Calculated properties

| Compound | Space group | Case | Functional | Remark | Lattice thermal conductivity at 300 K (free paths limited by boundaries to 20 nm) [W/(m K)] | Lattice thermal conductivity at 300 K (free paths limited by boundaries to 100 nm) [W/(m K)] | Lattice thermal conductivity at 300 K (free paths limited by boundaries to 1000 nm) [W/(m K)] |
|---|---|---|---|---|---|---|---|
| 4H-silicon carbide | P6₃mc, hexagonal | Si-site Cu, 4H polytype, hexagonal (h) Si site, charge -2, 1 unpaired electron, no free-carrier scattering, 1e20 defects/cm³, averaged over directions | PBEsol (partly with r²SCAN force constants) + T-matrix and Boltzmann transport | the same calculation in r2SCAN missed its lab check on dopants that give free carriers; the defect's scattering is probably a little low; leaves out scattering by the defect's spin or reorientation; rough, as its electronic state depends on the k-points; sensitive to a small gap between the defect's levels | 22.4 | 42.8 | 67.9 |